With HSE06+D3, we obtain for AlBrI2 (Cm) (remark: without LO-TO splitting) a highest-frequency Γ mode without LO–TO splitting of 445 1/cm.
With PBEsol, we obtain for rock salt TiC (uniaxial [110] strain of +1%) (remark: without LO-TO splitting) a highest-frequency Γ mode without LO–TO splitting of 544 1/cm.